[HSE06] antifluorite Mg2Ge (Fm-3m), Sb substituting for Mg, 1 in 32 (remark: doubtful: it includes the strain energy of another functional's geometry): substitution energy E_sub = 2.4 eV